Calculated properties

We ran r2SCAN with independent particles and G0W0's gap, at 589 nm on chalcopyrite MgSiP2 (gap: G0W0, wavelength: 589, thickness: 500) and found that its refractive index n at 589 nm (below the direct band gap) is 2.884 and its birefringence at 589 nm (if below the direct band gap) is 0.033.

When IrAgF7 [Pnma] (gap: own, wavelength: 589, thickness: 500) is calculated with r2SCAN with independent particles and r2SCAN0's gap, at 589 nm, the refractive index n at 589 nm (below the direct band gap) is 2.07 and the birefringence at 589 nm (if below the direct band gap) is 0.522.

When Ta4Li2O11 [R-3c] (gap: own, wavelength: 589, thickness: 500) is calculated with r2SCAN with independent particles and r2SCANh's gap, at 589 nm, the refractive index n at 589 nm (below the direct band gap) is 2.15 and the birefringence at 589 nm (if below the direct band gap) is 0.077.

When NaZnO3H3 [P4_2bc] (gap: HSE06, wavelength: 589, thickness: 500) is calculated with r2SCAN+rVV10 with independent particles and HSE06's gap, at 589 nm, the refractive index n at 589 nm (below the direct band gap) is 1.60 and the birefringence at 589 nm (if below the direct band gap) is 0.016.